First-principles data

Formula  Space group  Case  Theory  Result
VW  Fd-3m, no. 227  -  HISS+SOC  DOS within ~0.2 eV of EF 0.811 states/eV per atom; mean carrier speed at the Fermi energy 5.359 10⁵ m/s
TiPtS2Se2  P-3m1, no. 164  under an applied pressure of 4.5 GPa  rVV10  DOS within ~0.2 eV of EF 0.244 states/eV per atom
WMo5N3  P3m1, no. 156  -  vdW-DF2  DOS within ~0.2 eV of EF 0.630 states/eV per atom
ZnCuSb2  Amm2, no. 38  -  HSE06  DOS within ~0.2 eV of EF 0.249 states/eV per atom; mean carrier speed at the Fermi energy 12.16 10⁵ m/s
V3Pd  Pm-3n, no. 223  constrained to the V3Ni lattice  LDA  DOS within ~0.2 eV of EF 1.472 states/eV per atom
TiMoS2Te2  P3m1, no. 156  strained +3% in shear between [11-20] and [0001]  r2SCAN+rVV10  DOS within ~0.2 eV of EF 0.250 states/eV per atom
V4GaGe  P4/mmm, no. 123  (001) biaxial strain, ε = +1%  WC  DOS within ~0.2 eV of EF 0.818 states/eV per atom
Cu2Au2Ag  C2/c, no. 15  -  HSE06  DOS within ~0.2 eV of EF 0.222 states/eV per atom